Within PBE0-D3(BJ), the gas-phase reaction MgCp(tBu) → MgCp + tBu (remark: not checked against measurements) is found to have a bond dissociation enthalpy at 298 K of 186.3 kJ/mol and a reaction entropy at a temperature of 298 K and a pressure of 1 bar of 164 J/(mol K). Within ωB97M(2)//PBE0-D3(BJ), the gas-phase reaction Te(OEt)2 → Te(OEt) + OEt (remark: not checked against measurements) is found to have a bond dissociation enthalpy at 298 K of 242.9 kJ/mol. Within ωB97M(2)//PBE0-D3(BJ), the gas-phase reaction SbMe2(OH) → SbMe2 + OH (remark: not checked against measurements) is found to have a bond dissociation enthalpy at 298 K of 353.2 kJ/mol. Within r2SCAN-D4//PBE0-D3(BJ), the gas-phase reaction SiF3(NH2) → SiF2(NH2) + F is found to have a bond dissociation enthalpy at 298 K of 663.5 kJ/mol.